DFT results

| Crystal | Symmetry | Case | Method | Remark | Result | experiment |
|---|---|---|---|---|---|---|
| CrIr3 | Pmmn | - | OFR2 | - | density of states within about 0.2 eV of the Fermi level 0.918 states/eV per atom | - |
| ZnCuPdCa (11-20) surface | No. 160 | 8.5 Å slab | r²SCAN+D3(BJ) | - | density of states within about 0.2 eV of the Fermi level 0.431 states/eV per atom | - |
| In3Zn4Sr2Ge | No. 21 | Au replacing Zn (AuZn) (site 2 of 3), 1 of 12 replaced | PBEsol | - | density of states within about 0.4 eV of the Fermi level 0.372 states/eV per atom | - |
| RbLiCl2 | Cmcm | neutral Rb vacancy, 48-atom cell | r2SCAN | - | largest spin moment on one atom 0.096 μB | - |
| Al2Pt2MgCa (10-10) surface | No. 164 | 15.2 Å slab | PBEsol | - | work function 4.30 eV | - |
| RuNiCu | P3m1 | Ag substituting for Ru, 1 in 9 | HSE06 | doubtful | substitution energy 0.52 eV | - |
| WCr4Al | F-43m | Sb substituting for Cr, 1 in 16 | HSE06 | - | density of states within about 0.4 eV of the Fermi level 0.372 states/eV per atom | - |
| MoWTaSe6 | No. 8 | two-dimensional structure, thickness 1 layer | LDA | - | work function 5.55 eV | - |
| CrAgP2S6 | No. 13 | Hg replacing Ag (HgAg), 1 of 4 replaced | HSE06 | not the ground state; doubtful: it includes the strain energy of another functional's geometry | substitution energy 1.13 eV | - |
| SnVS3Se | No. 46 | - | HSE06 | - | largest spin moment on one atom 1.157 μB | - |
| Cu4SiGeS6 | No. 1 | - | PBEsol | - | hole mass (harmonic mean over directions) 0.366 m_e; energy of mixing from Cu2SiS3 and Cu2GeS3 in the Cc structure 0.581 meV/atom | - |
| Sn3Ba2S8 | No. 12 | Se replacing S (SeS) (site 2 of 3), 1 of 16 replaced | LDA | doubtful: it includes the strain energy of another functional's geometry | substitution energy 0.31 eV | - |
| anatase (TiO2) | - | (110) surface, 5.3 Å slab | MACE-MPA-0 (machine-learned potential) | - | surface energy 0.92 J/m2 | TiO2 (anatase, I41/amd): mean surface energy = 0.7 J/m² |
| Sn3Pt2Sc3 | No. 157 | - | PBEsol | - | density of states within about 0.4 eV of the Fermi level 0.454 states/eV per atom | - |
| Ta5W4Al | P4/mmm | (110) surface, 6.9 Å film | HSE06 | - | work function 5.00 eV | - |
| NiCo5Se8 | No. 119 | - | PBEsol+DMFT | - | largest lasting moment of a d shell in the paramagnet 0.505 μB; largest instantaneous moment of a d shell 1.574 μB | - |
| Ta5Te2 | - | two-dimensional structure | MS0 | - | density of states within about 0.4 eV of the Fermi level 0.716 states/eV per atom | - |
| Ga3Cu2Sc3 | No. 63 | - | HLE17 | - | density of states within about 0.4 eV of the Fermi level 0.796 states/eV per atom | - |
| W2MoAl8 | C2/m | Hg substituting for Al (next to 7 Al and 5 W), 1 in 24 | r²SCAN+SOC | doubtful: the average over energy may be far from the value at the Fermi level itself, and can even change the other way | density of states within about 0.4 eV of the Fermi level 0.199 states/eV per atom | - |
| Ga2Zn2Y | No. 139 | - | PBEsol | - | density of states within about 0.2 eV of the Fermi level 0.231 states/eV per atom | - |
| Hf2NiSi2 | C2/m | (010) surface, 3.8 Å film | PBEsol | - | density of states within about 0.2 eV of the Fermi level 0.803 states/eV per atom | - |
| PtRu | No. 166 | - | r2SCAN | - | volume 14.4 Å³/atom | - |
| Sn5HgSe6 | C2/m | - | optPBE-vdW | doubtful: it includes the strain energy of another functional's geometry | energy of formation -0.37 eV/atom | - |
| Mn2Cr3GaS8 | R-3m | Cu substituting for Mn, 1 in 4 | PBEsol | - | substitution energy 0.33 eV | - |
| GaY3Se2 (010) surface | No. 71 | 11.5 Å slab | HSE06 | - | density of states within about 0.2 eV of the Fermi level 0.226 states/eV per atom | - |
| Nd2LiO3H (010) surface | No. 71 | 5.5 Å slab | HSE06 | - | computed band gap 1.58 eV | - |
| CuNi2Co2 | No. 164 | - | PBEsol | - | energy of formation 0.00 eV/atom | - |
| Al2GaY | No. 123 | Si replacing Al (SiAl), 1 of 16 replaced | HSE12s | - | density of states within about 0.4 eV of the Fermi level 0.311 states/eV per atom | - |
| WTiSi3C5 | P3m1 | neutral C vacancy (next to 1 Si and 3 Ti), 40-atom cell | PBEsol | - | density of states within about 0.4 eV of the Fermi level 0.345 states/eV per atom | - |
| Ga2Fe3 (11-20) surface | No. 166 | 4.0 Å slab | PBEsol | - | net moment 1.44 μB/atom | - |
| AgPd7Al | Imm2 | - | EAM (force field) | - | transverse speed of sound in a polycrystal 2.000 km/s; elastic Debye temperature 271.8 K | - |
| Al2PdPtLa | No. 129 | - | PBEsol | - | density of states within about 0.4 eV of the Fermi level 0.712 states/eV per atom | - |